Calculations on HCHO(ads) → CH2(ads) + O(ads) on Ru(0001) at a PF3 precoverage of 2.9 nm⁻² (slab area 1.02 × 10⁻¹⁴ cm² per cell) with rev-vdW-DF2 yield a d_TS(C-O), breaking bond of 1.96 Å, a magnitude of the imaginary vibrational wavenumber at the saddle point, slab kept rigid of 481 1/cm, a Bader charge on the adsorbate in the transition state (net) of -0.79 e and a ZPE difference between transition state and initial state of -0.08 eV.
Calculations on the surface reaction CC(O)CC(CF3)O* → CCCC(CF3)O* + O* over θ-CuAl2(101) (Al/Cu termination) with rev-vdW-DF2 (remark: the surface itself rearranges) yield a d_TS(C-O), breaking bond of 1.87 Å, a magnitude of the imaginary vibrational wavenumber at the saddle point, slab kept rigid of 410 1/cm, a Bader charge on the adsorbate in the transition state (net) of -3.79 e and a ZPE difference between transition state and initial state of -0.06 eV.
Calculations on the step HCOOH* → HCO* + OH* on the (110) surface of molybdenum precovered with 2.3 (EtCp) per nm² (slab area 1.75 × 10⁻¹⁴ cm² per cell) with rev-vdW-DF2 yield a d_TS(C-O), breaking bond of 1.88 Å, a magnitude of the imaginary vibrational wavenumber at the saddle point, slab kept rigid of 349 1/cm, a Bader charge on the adsorbate in the transition state (net) of -1.28 e and a ZPE difference between transition state and initial state of -0.07 eV.
Calculations on the O-loss step CO2* → CO* + O* on the ScSi(010) slab (Sc/Si-terminated, bulk cell edges c < a < b) with rev-vdW-DF2 (remark: the saddle has no imaginary mode on a rigid slab) yield a d_TS(C-O), breaking bond of 1.54 Å, a Bader charge on the adsorbate in the transition state (net) of -2.08 e and a ZPE difference between transition state and initial state of -0.05 eV.
With rev-vdW-DF2, we obtain for the elementary step CCHCHCHCO* + * → CCHCHCHC* + O* on Ir(100) a d_TS(C-O), breaking bond of 1.99 Å, a magnitude of the imaginary vibrational wavenumber at the saddle point, slab kept rigid of 391 1/cm, a Bader charge on the adsorbate in the transition state (net) of -1.17 e and a ZPE difference between transition state and initial state of -0.02 eV.